r²SCAN+rVV10 on rev-vdW-DF2 geometries predicts that an ordered monolayer of the thiol C6H6S (R-SH → RS* + H*, R = phenyl, H* on a surface anion) on bare monoclinic HfO2(-111) substrate (4.58 molecules per square nanometre, with 2 in the computational cell) (remark: not checked against measurements; protons moved, so the layer isn't quite the equation's product) has an energy of reaction per attached molecule starting from the unfunctionalised substrate and the gas (negative if downhill) of -1.50 eV. rev-vdW-DF2 predicts that an ordered monolayer of the phosphonic acid C10H6F17O3P (R-PO(OH)2 → RPO3H* + H*, R = 1H,1H,2H,2H-perfluorodecyl, H* on a surface anion) on clean TiO2 anatase (101) (2.58 molecules per square nanometre, with 1 in the computational cell) (remark: not checked against measurements) has an energy of reaction per attached molecule starting from the unfunctionalised substrate and the gas (negative if downhill) of -2.84 eV and a grafting energy per unit area from the vapour onto the ungrafted surface (negative = favourable) of -7.3 eV/nm². optB88-vdW on rev-vdW-DF2 geometries predicts that an ordered monolayer of the sulfonic acid C4H10O3S (R-SO3H → RSO3* + ½ H2, R = butyl) on unmodified molybdenum (110) (3.58 molecules per square nanometre, with 1 in the computational cell) (remark: not checked against measurements) has an energy of reaction per attached molecule starting from the unfunctionalised substrate and the gas (negative if downhill) of -2.96 eV. r²SCAN+rVV10 on rev-vdW-DF2 geometries gives an ordered monolayer of the carboxylic acid C13H26O2 (R-COOH → RCOO* + ½ H2, R = dodecyl) on unmodified gold (111) (4.58 molecules per square nanometre, with 1 in the computational cell) (remark: not checked against measurements; without the herringbone reconstruction) an energy of reaction per attached molecule starting from the unfunctionalised substrate and the gas (negative if downhill) of -0.76 eV and a work function of the bare surface of 5.25 eV. optB88-vdW on rev-vdW-DF2 geometries gives an ordered monolayer of the carboxylic acid C9H18O2 (R-COOH → RCOO* + ½ H2, R = octyl) on unmodified tungsten (110) (4.72 molecules per square nanometre, with 1 in the computational cell) (remark: not checked against measurements) an energy of reaction per attached molecule starting from the unfunctionalised substrate and the gas (negative if downhill) of -3.13 eV. optB88-vdW on rev-vdW-DF2 geometries predicts that an ordered monolayer of the sulfonic acid C4H10O3S (R-SO3H → RSO3* + H*, R = butyl, H* on a surface anion) on clean alpha-Al2O3 (0001) (2.56 molecules per square nanometre, with 1 in the computational cell) (remark: not checked against measurements) has an energy of reaction per attached molecule starting from the unfunctionalised substrate and the gas (negative if downhill) of -3.48 eV. r²SCAN+rVV10 on rev-vdW-DF2 geometries gives an ordered monolayer of the thiol C12H26S (R-SH → RS* + ½ H2, R = dodecyl) on unmodified ruthenium (0001) (5.29 molecules per square nanometre, with 1 in the computational cell) (remark: not checked against measurements) an energy of reaction per attached molecule starting from the unfunctionalised substrate and the gas (negative if downhill) of -3.21 eV and a work function of the bare surface of 5.16 eV. rev-vdW-DF2 predicts that an ordered monolayer of the carboxylic acid C5H10O2 (R-COOH → RCOO* + ½ H2, R = butyl) on pristine (100) face of TiN (4.48 molecules per square nanometre, with 2 in the computational cell) (remark: not checked against measurements) has an energy of reaction per attached molecule starting from the unfunctionalised substrate and the gas (negative if downhill) of -2.56 eV, a grafting energy per unit area from the vapour onto the ungrafted surface (negative = favourable) of -11.5 eV/nm² and a work function of the bare surface of 3.19 eV. rev-vdW-DF2 gives an ordered monolayer of the amine C10H6F17N (R-NH2 → RNH2*, R = 1H,1H,2H,2H-perfluorodecyl) on bare monoclinic WO3(001) substrate (1.84 molecules per square nanometre, with 1 in the computational cell) (remark: not checked against measurements) an energy of reaction per attached molecule starting from the unfunctionalised substrate and the gas (negative if downhill) of -2.26 eV and a grafting energy per unit area from the vapour onto the ungrafted surface (negative = favourable) of -4.2 eV/nm². BEEF-vdW on rev-vdW-DF2 geometries predicts that an ordered monolayer of the phosphonic acid C2H7O3P (R-PO(OH)2 → RPO3H* + H*, R = ethyl, H* on a surface anion) on bare monoclinic ZrO2(-111) (4.51 molecules per nm², 2 per cell) (remark: not checked against measurements; a proton has passed between the heads, so the equation gives their average form) has an energy of reaction per attached molecule starting from the unfunctionalised substrate and the gas (negative if downhill) of -2.13 eV. optB88-vdW on rev-vdW-DF2 geometries gives an ordered monolayer of the silanetriol C6H8O3Si (O-H* + R-Si(OH)3 → O-Si(OH)2R* + H2O, R = phenyl) on α-quartz SiO2(0001) slab with a geminal hydroxyl coverage of 9.7 OH/nm² (4.87 molecules per square nanometre, with 2 in the computational cell) (remark: not checked against measurements; the silanes aren't cross-linked; includes a rearrangement of the surface) an energy of reaction per attached molecule starting from the unfunctionalised substrate and the gas (negative if downhill) of -1.01 eV. rev-vdW-DF2 gives an ordered monolayer of the phosphonic acid C6H7O3P (R-PO(OH)2 → RPO3H* + ½ H2, R = phenyl) on bare Cu(111) (4.55 molecules per nm², 2 per cell) (remark: not checked against measurements) an energy of reaction per attached molecule starting from the unfunctionalised substrate and the gas (negative if downhill) of -1.65 eV, a grafting energy per unit area from the vapour onto the ungrafted surface (negative = favourable) of -7.5 eV/nm² and a work function of the bare surface of 5.08 eV. BEEF-vdW on rev-vdW-DF2 geometries gives an ordered monolayer of the thiol C18H38S (R-SH → RS* + H*, R = octadecyl, H* on a surface anion) on pristine (10-10) face of GaN (4.06 molecules per square nanometre, with 2 in the computational cell) (remark: not checked against measurements) an energy of reaction per attached molecule starting from the unfunctionalised substrate and the gas (negative if downhill) of -3.58 eV. BEEF-vdW on rev-vdW-DF2 geometries gives an ordered monolayer of the carboxylic acid C5H10O2 (R-COOH → RCOO* + H*, R = butyl, H* on a surface anion) on pristine (111) face of Cu2O (3.23 molecules per square nanometre, with 1 in the computational cell) (remark: not checked against measurements; a non-stoichiometric surface may be more stable; includes a rearrangement of the surface) an energy of reaction per attached molecule starting from the unfunctionalised substrate and the gas (negative if downhill) of -1.55 eV. optB88-vdW on rev-vdW-DF2 geometries gives an ordered monolayer of the thiol C8H18S (R-SH → RS* + ½ H2, R = octyl) on unmodified cobalt (0001) (4.76 molecules per square nanometre, with 1 in the computational cell) (remark: not checked against measurements) an energy of reaction per attached molecule starting from the unfunctionalised substrate and the gas (negative if downhill) of -2.52 eV.